Q: What does TASK give for Rb₂PbSb₂ (rubidium lead antimonide) [Ibam, no. 72]?
A: The computed electronic band gap is 0.80 eV.

Q: What does vdW-DF3-opt2 give for LiIn₂BiI₆ (lithium indium bismuth iodide) [R3, no. 146]?
A: The directionally averaged hole effective mass (harmonic mean) is 0.841 m₀.

Task: estimate the vdW-DF-cx result for WRuAl₂ intermetallic [P4/mmm, no. 123].
Answer: V/N 14.6 Å3/atom

Task: estimate the GGA-PBEsol result for YCuZnAl intermetallic [R3m, no. 160] (same cell size and shape as CaCuZnAl).
Answer: ρ(300 K) 27.8 μΩ cm

Task: estimate the GGA-PBEsol result for Hf₂LiGa intermetallic [Fm3̄m, no. 225] (same cell size and shape as Hf₂CuGa).
Answer: ρ(300 K) 24.8 μΩ cm

Q: What does LDA give for Rh₃As₂ (rhodium arsenide) [P3̄m1, no. 164]?
A: The V/N is 15.1 Å3/atom.

Q: What does HSE12 give for CaScCu₂Ge₂ (calcium scandium copper germanide) [P3̄m1, no. 164]?
A: The bulk modulus B is 74 GPa.

Task: estimate the SevenNet-0 (machine-learned potential) result for Cd2Fe3Si [R-3m] (+0.8% biaxial strain in the (0001) plane).
Answer: strain energy 0.843 meV atom⁻¹ and average in-plane normal stress (+ tensile, − compressive) 1.166 GPa